crystal  symmetry  case  theory  remark  result
Cs2K2MgIn2As4  C2/m  -  r2SCAN+rVV10  -  average volume per atom 32.8 Å3/atom
RbKNa<sub>2</sub>Bi<sub>2</sub>Si<sub>2</sub>O<sub>7</sub>(CO<sub>3</sub>)<sub>2</sub>  #1  -  r2SCAN+rVV10, without spin-orbit coupling, averaged at 300 K, over all directions  -  average hole effective mass 8.68 m_0
monoclinic Cu₂HgSnTe₃S  Cm  -  r2SCAN+rVV10  -  magnetic moment per atom 0.00 μ_B/atom
SmScS3  Pnma  -  HSE06  4f levels left out  calculated electronic band gap 2.84 eV
Nb<sub>3</sub>WIr<sub>2</sub>Pt<sub>6</sub>  #25  -  PBEsol  -  incompressibility 297 GPa
Co13Ni3  Amm2  (010) surface  RPBE  -  ΔE_O (RPBE) -0.01 eV
YHfTaO6  P212121  -  HSE06  -  magnetic moment per atom 0.00 μ_B/atom
germanium(IV) selenide  #43  -  r2SCAN+rVV10, without spin-orbit coupling, averaged at 300 K, over all directions  -  average hole effective mass 5.47 m_0
Co<sub>3</sub>Ni<sub>2</sub>Pd  #12  -  r2SCAN  -  average volume per atom 11.5 Å3/atom
Na<sub>3</sub>Y<sub>7</sub>Ge<sub>2</sub>S<sub>8</sub>  #1  (1-20) face  r2SCAN  -  E<sub>surf</sub> 0.58 J/m²
cadmium hydroxide fluoride  #160  -  r2SCAN+D4  -  magnetic moment per atom 0.00 μ_B/atom
ordered Cs<sub>1.5</sub>K<sub>0.5</sub>TeO<sub>3</sub>  #164  -  r2SCAN+rVV10  -  ΔH<sub>f</sub> -1.69 eV atom⁻¹
Cs<sub>3</sub>AuI<sub>2</sub>  #164  -  r2SCAN+rVV10  -  ρ 5.33 g/cm3; E<sub>coh</sub> 2.78 eV atom⁻¹
ZrSiSb  #129  -  r2SCAN  -  ρ 6.55 g/cm3; E<sub>coh</sub> 4.93 eV atom⁻¹; density of states at the Fermi energy 0.33 per eV per atom
Mn<sub>9</sub>Fe<sub>11</sub>Ge<sub>12</sub>  #38  -  r2SCAN  -  magnetic moment per atom 1.71 μ_B/atom
In<sub>7</sub>HfGe<sub>7</sub>BO<sub>28</sub>  #1  non-spin-polarized  r2SCAN  -  ΔH<sub>f</sub> -1.97 eV atom⁻¹
In<sub>16</sub>GeTe<sub>7</sub>S<sub>16</sub>  #35  -  HSEsol  -  ΔH<sub>f</sub> -0.52 eV atom⁻¹
ThCr2Si2-type LaIr<sub>2</sub>Si<sub>2</sub>  -  -  r2SCAN+rVV10  -  shear modulus 112 GPa; E 273 GPa
Ca<sub>15</sub>Mg<sub>6</sub>Sb<sub>4</sub>As<sub>2</sub>S<sub>12</sub>  #12  (102) face  r2SCAN+rVV10  may be polar  E<sub>surf</sub> 0.64 J/m²
Au<sub>4</sub>Sb<sub>4</sub>P<sub>8</sub>IF<sub>47</sub>  #1  -  HSE06+D3  -  calculated electronic band gap 4.82 eV
Ti3GeSi5  C2  -  r2SCAN  -  incompressibility 146 GPa
LaW<sub>2</sub>AsO<sub>9</sub>  #15  -  r2SCAN  -  ΔH<sub>f</sub> -2.44 eV atom⁻¹
AlV(P2O7)2  P21  -  PBE0  -  magnetic moment per atom 0.00 μ_B/atom
In2SeS2  R3m  Cl on S's site  the study of a defect (r2SCAN+rVV10, against HSE06's band edges)  -  E<sub>f</sub>(defect) at E<sub>F</sub> = (E<sub>V</sub> + E<sub>C</sub>)/2 for the most favorable chemical potentials -0.06 eV